Calculated properties

compound & symmetry & system & theory & remark & result & measured \\
\hline
cubic TaO (tantalum(II) oxide) & Pm-3m, No. 221 & (110) face, 15.8 Å slab & AM05 & doubtful: it includes the strain energy of another functional's geometry & surface energy per unit area 2.97 J/m2 & - \\
ScCr2Te4 & C2/m & (110) surface, 11.3 Å film & HSE12s & doubtful: it includes the strain energy of another functional's geometry & surface energy per unit area 0.48 J/m2 & - \\
HfS3 & P21/m & Mg substituting for Hf, 12.5% Mg & vdW-DF-cx & doubtful: the cells may be in different spin or electronic states, so their differences needn't come from the stated change & net spin magnetisation per cell 1.991 μB; highest spin magnetic moment among all atomic sites 0.407 μB & - \\
hexagonal germanium oxide & - & - & HSE06 & - & lattice parameter a 5.065 Å; c-axis lattice parameter 5.692 Å; density 4.122 g/cm³ & a = 4.986, c = 5.647 Å (hexagonal), density = 4.228 g/cm³ (hexagonal, α-quartz type) \\